| compound | symmetry | system | method | remark | result |
|---|---|---|---|---|---|
| tetragonal SnO | - | Y_{Sn}-Y_{Sn} complex, charge +2, atom: Y with 5 O at 2.19 to 2.29 Å, part of the defect | PBEsol ΔSCF on r2SCAN geometries | such values missed their lab check, which had only other elements; less sure, as charge may have moved towards the hole | Y 3d XPS chemical shift vs. Y on the Sn site (q = +1) 0.01 eV |
| cubic Y2O3 | Ia-3 | F on O's site next to N on O's site, charge 0, atom: Y with 1 N at 2.20 Å, 4 O at 2.20 to 2.38 Å and 1 F at 2.52 Å, 2.2 Å from the defect | r2SCAN ΔSCF | such values missed their lab check, which had only other elements | Y 3d core-level shift relative to the same site in the perfect crystal -0.39 eV; Y 3d core-level binding energy shift relative to the average over Y sites in the perfect crystal -0.41 eV; Y 3d BE shift due to initial-state effects, relative to the same lattice site in the pristine bulk -0.19 eV; core-hole screening component of the yttrium 3d XPS chemical shift vs. the same crystallographic site in the defect-free crystal -0.20 eV |
| 2H-AlN | - | Zr_{Al}-Y_{Al} complex, charge +1, atom: Y with 5 N at 2.15 to 3.04 Å, part of the defect | HSE06 ΔSCF on r2SCAN geometries | such values missed their lab check, which had only other elements | Y 3d XPS chemical shift vs. Y on the Al site (q = 0) 0.57 eV |
| ordered Hf0.5Zr0.5O2 | Pc | Y_{Hf}-C_{O} complex, polar orthorhombic phase, Hf and Zr in alternate (001) planes, charge -1, on the O site with 2 Hf at 2.12 to 2.24 Å and 2 Zr at 2.15 to 2.26 Å, atom: Y with 7 O at 2.22 to 2.98 Å and 1 C at 2.45 Å, part of the defect | HSE06 ΔSCF on r2SCAN geometries | such values missed their lab check, which had only other elements | Y 3d XPS chemical shift vs. Y on the Hf site (q = -1) 0.15 eV |